Calculated properties

W on Hf's site next to a vacancy of O in monoclinic HfO2 (P21/c) (charge +1, spin 1/2, on the O site with 4 Hf at a mean 2.20 Å, about C1 symmetry, nucleus: Hf with 6 O at 2.04 to 2.20 Å, 3.4 Å from the atom with the most spin) was studied in DD-PBE0 on HSE06 geometries, where its Voronoi spin population of the atom equals -0.027 electrons.